{"formula": "In₃PdRh₂Y₃", "sg": "P-62m, no. 189", "xc": "DFT (PBEsol)", "computed band gap [eV]": 0.0}
{"formula": "GaIn₃N₂As₂(010) surface", "sg": "Cm, no. 8", "case": "t_film = 7.7 Å", "xc": "HISS", "computed band gap [eV]": 1.7}
{"formula": "Ti₂ZrSiO₈(100) surface", "sg": "Cmmm, no. 65", "case": "t_film = 9.5 Å", "xc": "N12", "electron affinity [eV]": 5.3}
{"formula": "Pd₂CrO₆", "sg": "C2/m, no. 12", "xc": "rVV10", "lowest optical phonon at the zone centre (negative if imaginary) [cm⁻¹]": 120.0}
{"formula": "AlCuPt", "sg": "F-43m, no. 216", "xc": "EAM (force field)", "longitudinal speed of sound in a polycrystal [km/s]": 3.802, "transverse speed of sound in a polycrystal [km/s]": 0.759, "elastic Debye temperature [K]": 103.3}
{"formula": "InGa7P5As3", "sg": "Cm", "case": "Ge substituting for Ga (site 6 of 7), 7.14% Ge", "xc": "r2SCAN meta-GGA", "lattice constant a [Å]": 25.88, "lattice constant b [Å]": 3.989, "lattice constant c [Å]": 6.845, "change in volume per atom [%]": 0.805}
{"formula": "VTiZr₃N₅", "sg": "Imm2, no. 44", "xc": "DFT-LDA", "remark": "not the ground state", "net magnetic moment [μB per atom]": 0.1}
{"formula": "Mg2Y3CrS8", "sg": "R-3m", "xc": "HSE06 hybrid DFT", "computed widest gap near the Fermi level [eV]": 2.043, "computed gap between filled and empty levels [eV]": 2.043, "largest spin moment on one atom [μB]": 3.060}
{"formula": "AlGaScP₃", "sg": "C222, no. 21", "xc": "HSE06 hybrid DFT", "volume [Å³ per atom]": 22}
{"formula": "In₄Au₃La", "sg": "P4/mmm, no. 123", "case": "Cd on the Au site (CdAu) (5-fold site), substituted fraction x = 1/12", "xc": "HSE06 hybrid DFT", "substitution energy [eV]": 0.7}
{"formula": "ZnAg₂Sc", "sg": "P4mm, no. 99", "case": "neutral Sc antisite on the Zn site (ScZn), simulation box of 32 atoms", "xc": "DFT (PBEsol)", "density of states within about 0.4 eV of the Fermi level [states/eV per atom]": 0.658}
{"formula": "ZnPt₄Fe(110) surface", "sg": "P4/mmm, no. 123", "case": "t_film = 7.7 Å", "xc": "DFT (PBEsol)", "density of states within about 0.2 eV of the Fermi level [states/eV per atom]": 0.777, "spin polarisation near the Fermi level [%]": -16.96, "largest spin moment on one atom [μB]": 3.192}
{"formula": "Ag₃Ti₂", "sg": "I4/mmm, no. 139", "xc": "r2SCAN meta-GGA", "net magnetic moment [μB per atom]": 0.4}
{"formula": "PtCaP(11-20) surface", "sg": "P6₃/mmc, no. 194", "case": "t_film = 8.0 Å", "xc": "DFT (PBEsol)", "computed band gap [eV]": 0.0}
{"formula": "Rh₃RuCa₂Si₄", "sg": "P-4m2, no. 115", "case": "neutral Ru interstitial (Ruᵢ), simulation box of 30 atoms", "xc": "r2SCAN meta-GGA", "largest shift of a host atom [Å]": 2.436}
{"formula": "Co₈Rh₅Ir₃", "sg": "P3m1, no. 156", "case": "Fe on the Co site (FeCo) (site 8 of 8), Fe doping level: 12.5%", "xc": "r2SCAN meta-GGA", "density of states within about 0.4 eV of the Fermi level [states/eV per atom]": 0.972, "spin polarisation near the Fermi level [%]": -30.44, "net spin moment of the cell [μB]": 18.07, "largest spin moment on one atom [μB]": 2.983}
{"formula": "AuPd₂Pt₉", "sg": "P4/mmm, no. 123", "case": "neutral Pd antisite on the Pt site (PdPt) (site 1 of 4), pure-element reservoirs, 24-atom supercell", "xc": "DFT (PBEsol)", "formation energy [eV]": -0.2}
{"formula": "NiPtZr₂", "sg": "Pmn2₁, no. 31", "xc": "SevenNet-l3i5 (machine-learned potential)", "formation energy [eV per atom]": -0.8}
{"formula": "ScYMg₁₄", "sg": "P4/mmm, no. 123", "case": "neutral interstitial H atom (Hᵢ), simulation box of 64 atoms", "xc": "EV93", "density of states within about 0.4 eV of the Fermi level [states/eV per atom]": 0.507}
{"formula": "Bi₂MnS₄", "sg": "P-1, no. 2", "case": "Sb on the Mn site (SbMn) (site 2 of 2), substituted fraction x = 1/4", "xc": "MS0", "remark": "not the ground state; doubtful: it includes the strain energy of another functional's geometry", "substitution energy [eV]": 2.4}
{"formula": "Sn₃CuAu₂", "sg": "P6₃22, no. 182", "xc": "HSE06 hybrid DFT", "density of states within about 0.4 eV of the Fermi level [states/eV per atom]": 0.306}
{"formula": "Co₃WTi₂Ge₃(010) surface", "sg": "Amm2, no. 38", "case": "t_film = 20.9 Å", "xc": "DFT (PBEsol)", "net magnetic moment [μB per atom]": 0.1}
{"formula": "FeTiK₂O₆", "sg": "P4mm, no. 99", "xc": "HSE06 hybrid DFT", "density of states within about 0.4 eV of the Fermi level [states/eV per atom]": 0.096, "spin polarisation near the Fermi level [%]": 39.92, "largest spin moment on one atom [μB]": 2.461}
{"formula": "Al₇AgLa₂", "sg": "P4mm, no. 99", "case": "Zn on the Al site (ZnAl) (site 4 of 5), substituted fraction x = 1/28", "xc": "r2SCAN meta-GGA", "lattice constant a [Å]": 4.350, "lattice constant c [Å]": 11.12, "mean distance from the doped site to its 4 nearest neighbours [Å]": 2.607, "change in volume per atom [%]": -0.343}